DFT results

[ωB97M-V/SMD//B3LYP-D4] the second transition state in the aqueous cleavage of the Ge-N bond of Ge(OH)3-NH2 (a cluster model of the oxidised surface of a nitride of Ge) by HCl, 3 further explicit waters, etchant at 1 mol/L, its parts already together, associative path; at this point: Ge-N breaks: Ge-N Wiberg bond order (bond to the leaving group) = 0.10, intrinsic atomic orbital charge on the central Ge = 1.60 e, intrinsic atomic orbital charge on the leaving N = -0.84 e
[r2SCAN] β-silicon nitride [P63/m], substitutional Ir on the Si site, ground-state configuration in each charge state (remark: not checked against measurements): lowest principal value of the elastic dipole (positive if it expands the crystal) (charge +1, Fermi level at the valence band top) = 3.9 eV, middle principal value of the elastic dipole (positive if it expands the crystal) (charge +1, Fermi level at the valence band top) = 13.0 eV, highest principal value of the elastic dipole (positive if it expands the crystal) (charge +1, Fermi level at the valence band top) = 13.2 eV
[scalar-relativistic ωB97M-V] neutral H atom interacting with a neutral Pt atom in vacuum, lowest electronic state found, relative to the separated-atom limit (remark: not checked against measurements; lacks spin-orbit coupling, which matters here): interaction energy (0.45 Å apart) = 180.8 eV, interaction energy (0.5 Å apart) = 131.2 eV, interaction energy (0.6 Å apart) = 70.81 eV, interaction energy (0.7 Å apart) = 38.76 eV, interaction energy (0.8 Å apart) = 20.84 eV, interaction energy (0.9 Å apart) = 10.44 eV
[rev-vdW-DF2] CH3CHCHCCH* dissociation to CH3CCHCCH* + H* on the IrAl(110) surface exposing both Al and Ir (remark: not checked against measurements): reaction energy (each species adsorbed separately) = -0.08 eV
[DD-PBE0] vacant O site in amorphous InGaZnO4, Δμ = 0 relative to ½O2, E_F = CBM, sample 6 with 168 atoms (remark: a learned potential made the glass; not checked against measurements): formation energy at the most stable site (charge +2) = 3.06 eV, formation energy at the most stable site (charge 0) = 2.78 eV
[transition-state theory on HSE06-D3(BJ)//r2SCAN+rVV10 with a ωB97M-V cluster correction] NH2-terminated α-cristobalite SiO2(101) (4.9 groups per nm²), reaction N-H* + AlMe3 → N-AlMe2* + CH4 (first ligand exchange), 1.63 nm² surface cell (remark: r2SCAN+rVV10 missed its lab check on barriers; the surface is metastable, as it has a lower form): log10 of the rate constant of crossing the barrier in s⁻¹ (from the adsorbed state, 100 °C) = -5.9, log10 of the rate constant of crossing the barrier in s⁻¹ (from the adsorbed state, 200 °C) = -2.2, log10 of the rate constant of crossing the barrier in s⁻¹ (from the adsorbed state, 300 °C) = 0.2, log10 of the rate constant of crossing the barrier in s⁻¹ (from the adsorbed state, 400 °C) = 2.0
[HSE06 (relaxed in HSE06)] chlorine substituting for oxygen in amorphous indium zinc oxide with In:Zn = 1:1, O site, original bond lengths 1.93 Å (Zn) and 2.11, 2.13, 2.62 Å (In), Fermi energy at the CBM, relative to ½Cl2 and ½O2 (remark: a learned potential made the glass; not checked against measurements; one site in one model; includes a lasting rearrangement of the glass): formation energy (charge +1) = 0.67 eV
[transition-state theory on ωB97M-V//PBE0-D3(BJ)] gas-phase reaction InMe2(NMe2) → InHMe2 + MeN=CH2 (remark: not checked against measurements): log10 of the high-pressure rate constant in s⁻¹ (200 °C) = -2.6, log10 of the high-pressure rate constant in s⁻¹ (300 °C) = 0.3, log10 of the high-pressure rate constant in s⁻¹ (400 °C) = 2.3
[RPBE + dilute-defect thermodynamics with r2SCAN vibrations] TiSi2 [Cmcm], interstitial Si, in an open site, not as a dumbbell, lowest such form found (remark: not checked against measurements): log10 of the equilibrium concentration per lattice site at 400 °C (stoichiometric crystal) = -27.5, log10 of the equilibrium concentration per lattice site at 400 °C (0.2 at.% excess Si) = -25.7, log10 of the equilibrium concentration per lattice site at 400 °C (0.2 at.% excess Ti) = -31.0
[r2SCAN+rVV10] freestanding ZrO2 membrane with (100) faces and 8 cation layers, derived from the tetragonal P42/nmc polymorph, planes indexed using lattice constants 3.6, 3.6, 5.2 Å, after adsorption of 1 HF on each face of the 37 Å² cell (remark: not checked against measurements): mean bond length in cation layer 1 (counted from the surface, mean of both faces) = 2.089 Å, mean bond length in cation layer 2 (counted from the surface, mean of both faces) = 2.168 Å, mean bond length in cation layer 3 (counted from the surface, mean of both faces) = 2.147 Å, mean bond length in cation layer 4 (counted from the surface, mean of both faces) = 2.153 Å
[HSE06] monoclinic HZO [Pc], substitutional Al on the Hf site, polar orthorhombic phase, Hf and Zr in alternate (001) planes, charge +1, spin 1, about C1 symmetry, nucleus: O with 1 Al at 1.88 Å and 2 Zr at 2.06 to 2.22 Å, 2.61 Å from the atom with the most spin (remark: a lower, rearranged state exists): principal ¹⁷O hyperfine value (smallest in size) = -0.28 MHz, principal ¹⁷O hyperfine value (middle in size) = -1.53 MHz, principal ¹⁷O hyperfine value (largest in size) = -15.0 MHz, core-polarization part of the isotropic ¹⁷O hyperfine coupling = 4.21 MHz
[ωB97M(2)//PBE0-D3(BJ)] gas-phase reaction Ti(NEtMe)4 → TiH(NEtMe)3 + MeN=CHMe (remark: not checked against measurements): reaction enthalpy at 298 K = 171.3 kJ/mol
[PBE0-D3(BJ)/SMD//B3LYP-D4 with no outer waters and a literature proton hydration energy] [VF5(OH)]⁻ = [VOF5]²⁻ + H⁺ (aqueous) (remark: the same calculation in ωB97M-V/SMD missed its lab check; the method's mean absolute error on like measurements is 4.1 log units): pKa at 25 °C = -6.3
[r2SCAN] Zn-Si codoped zincblende GaN with 8.33% and 8.33% of the cations replaced, respectively, 0 GPa, Ga40Zn4Si4N48 quasirandom supercell, single configuration (remark: not checked against measurements): energy relative to the wurtzite phase = -13.5 meV per formula unit
[RPBE//rev-vdW-DF2] CH3N(CH3)CH2CHN(CH3)CH3* dissociation to CH3N(CH3)CH2CN(CH3)CH3* + H* on the NiAl(110) surface exposing both Al and Ni (remark: not checked against measurements): reaction energy (each species adsorbed separately) = 0.39 eV
[HSE06 on r2SCAN+rVV10 geometries] wurtzite AlN co-doped with Mg (8.33% of cation sites) and Ti (8.33% of cation sites), zero stress, single Al40Mg4Ti4N48 SQS, homogeneous polarization switching via the nonpolar h-BN-like phase (remark: not checked against measurements): switching barrier = 143.1 meV per formula unit
[r2SCAN + Boltzmann transport with a constant mean free path] Rh3Te8 [R-3], r2SCAN structure (remark: not checked against measurements; without dispersion, so weakly bound layers or chains may lie too far apart): transverse orbital magnetoresistance Δρ/ρ (averaged over three axes, with field times mean free path at 100 T nm) = 0.52 %, transverse orbital magnetoresistance Δρ/ρ (averaged over three axes, with field times mean free path at 1000 T nm) = 21 %, longitudinal orbital magnetoresistance Δρ/ρ (averaged over three axes, with field times mean free path at 100 T nm) = 0.35 %, longitudinal orbital magnetoresistance Δρ/ρ (averaged over three axes, with field times mean free path at 1000 T nm) = 7.9 %
[PBEsol on r2SCAN geometries] an extra Rh atom in amorphous Ti37Al27C36, relaxed from the largest voids, mean over sites (remark: not checked against measurements; a learned potential made the glass): solution energy (against bulk Rh) = -1.45 eV
[r2SCAN on r2SCAN+rVV10 geometries] clean (010)-oriented NiSi surface (Pnma convention, b shorter than a and c), O atom (bonded to C, and to Si of the surface) of intact adsorbed CO2, θ = 0.89 nm⁻² (remark: the thin slab distorts; the surface is metastable, as it has a lower form): Bader charge of O (ground state) = -1.36 e, Bader charge of O (with the core hole, counting its charge) = -0.83 e, adsorbate's gain of Bader electrons with the core hole (which overstates the charge transfer) = 0.50
[r2SCAN-D4//PBE0-D3(BJ)] gas-phase reaction Ca(NMe2)2 → CaH(NMe2) + MeN=CH2 (remark: not checked against measurements): reaction enthalpy at 298 K = 170.8 kJ/mol
[r2SCAN+rVV10] Sc in place of Al paired with a vacancy of N at the 180° domain wall on (21-30) in wurtzite AlN, an IDB* with a kink every 2½ cells, whose step moves those kinks, charge +1, defect at (0.333, 0.667, 0) and (0.333, 0.667, 0.5) of the non-polar parent's cell, one defect per 82 Å² of wall (remark: not checked against measurements; uncorrected for its images' field, which can attract the wall): binding energy to the wall (positive if they attract) = 0.223 eV, size of its energy difference between the two domains = 0.219 eV
[RPBE//r2SCAN+rVV10] adsorbate-free TiN(100), reaction RuO4 → RuO3* + O* (dissociative adsorption), surface cell area 1.16 nm² (remark: not checked against measurements; other bonds change too): reaction energy (from the separated reactants to the product) = -5.34 eV
[rev-vdW-DF2] an adlayer of CN on Si-terminated TiSi(210) (axes b < c < a), 0.97 nm² cell (remark: not checked against measurements; lies above a mixture of thinner and denser layers in rev-vdW-DF2): mean formation energy per adsorbate (10.3 per nm², against CH4(g), NH3(g) and H2(g)) = 2.85 eV
[LAK on r2SCAN geometries] amorphous indium gallium zinc oxide with an atomic ratio of In:Ga:Zn = 1:2:1, Ga atom (bonded to 4 O; 3.19 Å from the defect) at an O vacancy (charge 0; the missing O was bonded to 1 In, 2 Ga and 1 Zn; nearest metals Ga at 1.6 Å, In at 1.6 Å, Zn at 1.9 Å, Ga at 3.2 Å and Ga at 3.2 Å) (remark: such values missed their lab check; a learned potential made the glass; includes a lasting rearrangement of the glass): quadrupole coupling C_Q of ⁷¹Ga = 20.1 MHz